## FePtPd2 in P4/mmm, neutral Pt vacancy, 32-atom cell
BEEF-vdW results
density of states N(E) averaged over approximately E$_{F}$ ± 0.4 eV: 0.989 states/eV per atom
spin polarization near the Fermi level: -48.22 %
total spin moment per cell: 33.3 μB
maximum site-projected spin moment: 3.225 μB

## Al$_{4}$Ag$_{2}$Ni in I4mm, neutral Al vacancy defect (next to 4 Ni), calculated in a cell of 35 atoms
LDA results
density of states N(E) averaged over approximately E$_{F}$ ± 0.4 eV: 0.398 states/eV per atom

## Ag$_{5}$Pd$_{4}$ in C2/m, substitutional Pt impurity at the Pd site (next to 8 Ag and 4 Pd), substitution level 1/16
r²SCAN+SOC results
density of states N(E) averaged over approximately E$_{F}$ ± 0.4 eV: 0.405 states/eV per atom

## FeCu4S4 in I-42m, neutral Cu-on-S antisite, 36-atom cell
HSE06 results
density of states N(E) averaged over approximately E$_{F}$ ± 0.4 eV: 0.192 states/eV per atom
spin polarization near the Fermi level: 78.94 %
total spin moment per cell: 17 μB
maximum site-projected spin moment: 3.542 μB

## NiAuSb in F-43m, substitutional Hg impurity at the Au site, substitution level 1/8
r2SCAN results
density of states N(E) averaged over approximately E$_{F}$ ± 0.4 eV: 0.523 states/eV per atom

## TiScO in P4/nmm
optB86b-vdW results
density of states N(E) averaged over approximately E$_{F}$ ± 0.4 eV: 0.850 states/eV per atom

## CoV$_{3}$ in Pm-3n
r2SCAN results
density of states N(E) averaged over approximately E$_{F}$ ± 0.4 eV: 0.935 states/eV per atom

## SrPd2Sb in Pmmn
HSE06 results
density of states N(E) averaged over approximately E$_{F}$ ± 0.4 eV: 0.329 states/eV per atom

## Al$_{7}$Mg$_{2}$Ba$_{3}$ in C2/m
r2SCAN results
density of states N(E) averaged over approximately E$_{F}$ ± 0.4 eV: 0.416 states/eV per atom

## AlCo$_{2}$Zr$_{2}$ in P4/mbm, neutral Co on the Al site, calculated in a cell of 30 atoms
r2SCAN results
density of states N(E) averaged over approximately E$_{F}$ ± 0.4 eV: 0.728 states/eV per atom
spin polarization near the Fermi level: -11.35 %
total spin moment per cell: 9.335 μB
maximum site-projected spin moment: 1.617 μB

## RhHfAs in Pnma, substitutional Ga impurity at the As site, substitution level 1/8
r²SCAN+SOC results
density of states N(E) averaged over approximately E$_{F}$ ± 0.4 eV: 0.392 states/eV per atom

## ZnPt$_{3}$La$_{4}$ in Pmm2
HSE06 results
density of states N(E) averaged over approximately E$_{F}$ ± 0.4 eV: 0.659 states/eV per atom

## Ni$_{3}$Pt$_{4}$Fe in P4mm
TM results
density of states N(E) averaged over approximately E$_{F}$ ± 0.4 eV: 1.089 states/eV per atom
spin polarization near the Fermi level: -40.74 %
maximum site-projected spin moment: 3.114 μB

## AgAl6 in R-3m, Cd substituting for Ag, 1 in 4
r2SCAN results
density of states N(E) averaged over approximately E$_{F}$ ± 0.4 eV: 0.324 states/eV per atom

## CdO in Fm-3m, Sc substituting for Cd, 1 in 16
TASK results
density of states N(E) averaged over approximately E$_{F}$ ± 0.4 eV: 0.039 states/eV per atom

## In$_{3}$Ni$_{2}$ in P-3m1, substitutional Re impurity at the Ni site, substitution level 1/12
PBEsol results
density of states N(E) averaged over approximately E$_{F}$ ± 0.4 eV: 0.429 states/eV per atom

## Ir$_{5}$Ta$_{4}$ in I4/mmm, substitutional Cu impurity at the Ir site (next to 6 Ir and 6 Ta), substitution level 1/15
optPBE-vdW results
density of states N(E) averaged over approximately E$_{F}$ ± 0.4 eV: 0.685 states/eV per atom

## HfZrSe3Te in P-3m1, neutral Hf vacancy, 36-atom cell
rev-vdW-DF2 results
density of states N(E) averaged over approximately E$_{F}$ ± 0.4 eV: 0.382 states/eV per atom

## WTaS$_{2}$Te$_{2}$ in P-6m2, substitutional Sb impurity at the Te site, substitution level 1/8
vdW-DF results
density of states N(E) averaged over approximately E$_{F}$ ± 0.4 eV: 0.525 states/eV per atom

## Re$_{4}$W$_{2}$Ti in I4mm
r2SCAN results
density of states N(E) averaged over approximately E$_{F}$ ± 0.4 eV: 0.698 states/eV per atom

## CuNiNb$_{6}$ in I4/mmm, neutral Cu vacancy defect, calculated in a cell of 32 atoms
PBEsol results
density of states N(E) averaged over approximately E$_{F}$ ± 0.4 eV: 0.983 states/eV per atom

## TiVMo2N4 in P3m1
r²SCAN+rVV10 results
density of states N(E) averaged over approximately E$_{F}$ ± 0.4 eV: 0.500 states/eV per atom

## NbPt7 in C2/m, neutral H interstitial, 32-atom cell
PBEsol results
density of states N(E) averaged over approximately E$_{F}$ ± 0.4 eV: 0.774 states/eV per atom

## Y2Pt3PdGa4 in P-4m2
r²SCAN+SOC results
density of states N(E) averaged over approximately E$_{F}$ ± 0.4 eV: 0.511 states/eV per atom

## Pt$_{3}$NiTa$_{4}$Si$_{4}$ in P-43m
r2SCAN results
density of states N(E) averaged over approximately E$_{F}$ ± 0.4 eV: 0.803 states/eV per atom

## Y4Ga2O in I4/mmm
LDA results
density of states N(E) averaged over approximately E$_{F}$ ± 0.4 eV: 0.588 states/eV per atom

## Zr4NbCN4 in R-3m, neutral B interstitial, 30-atom cell
r2SCAN results
density of states N(E) averaged over approximately E$_{F}$ ± 0.4 eV: 0.302 states/eV per atom

## TiAl3-type Pd$_{3}$Ta
SOGGA results
density of states N(E) averaged over approximately E$_{F}$ ± 0.4 eV: 0.393 states/eV per atom

## Cu$_{2}$GeS$_{2}$Se in Imm2
r²SCAN+rVV10 results
density of states N(E) averaged over approximately E$_{F}$ ± 0.4 eV: 0.078 states/eV per atom

## Ag$_{5}$Pt$_{4}$ in I4/mmm
HSE06 results
density of states N(E) averaged over approximately E$_{F}$ ± 0.4 eV: 0.398 states/eV per atom

## Al$_{4}$Au$_{3}$La$_{2}$Ge in P-4m2, neutral interstitial La, calculated in a cell of 30 atoms
optB88-vdW results
density of states N(E) averaged over approximately E$_{F}$ ± 0.4 eV: 0.364 states/eV per atom

## Pt2CuAl3 in P-4m2
PBEsol results
density of states N(E) averaged over approximately E$_{F}$ ± 0.4 eV: 0.389 states/eV per atom